Calculated properties

## SiSn (space group P3m1)
SCAN results
density of states within about 0.4 eV of the Fermi level: 0.088 states/eV per atom